First-principles data

formula & symmetry & system & theory & remark & energy relative to the unstrained cell [meV/atom] & mean in-plane stress, positive in tension [GPa] \\
\hline
tetragonal MgNiO2 & I41/amd, No. 141 & +2% biaxial strain in the (001) plane, other dimensions held & MACE-MPA-0 (machine-learned potential) & not the ground state & 8.207 & 6.606 \\
rhombohedral Br6Li2RbSb & R-3, No. 148 & -1.6% biaxial strain in the (0001) plane & vdW-DF-cx & - & 1.993 & -0.653 \\